transition-state theory on r2SCAN+rVV10 (no better than guessing on published processes) run on OH-terminated Cu2O(100) (5.6 bridging groups per nm², a model for native Cu oxide) relative to OH-terminated amorphous SiO2 (4.1 groups per nm²), initial uptake of MoCl5 after the inhibitor aniline (100 Pa; a full layer wherever it stays), precursor at 10 Pa (remark: this method missed its lab check on sticking probabilities; first steps on ideal surfaces, not a film's selectivity; one patch of a glass that a learned potential made; the limits are for a further step that takes 1 s or no time; the slab has a lower form; this approach missed its lab check on selectivity; uptake on SiO2 may be too low; uptake on oxidised Cu is rough) finished: lower-bound estimate of the decadic logarithm of the uptake-rate ratio of oxidised Cu to SiO2 at 250 °C = -15.1, lower-bound estimate of the decadic logarithm of the uptake-rate ratio of oxidised Cu to SiO2 at 400 °C = -11.6, lower-bound estimate of the decadic logarithm of the uptake-rate ratio of oxidised Cu to SiO2 at 550 °C = -9.4, upper limit of log10 of the uptake rate on oxidised Cu over that on SiO2 at 250 °C = -12.6, upper limit of log10 of the uptake rate on oxidised Cu over that on SiO2 at 400 °C = -9.7, upper limit of log10 of the uptake rate on oxidised Cu over that on SiO2 at 550 °C = -7.8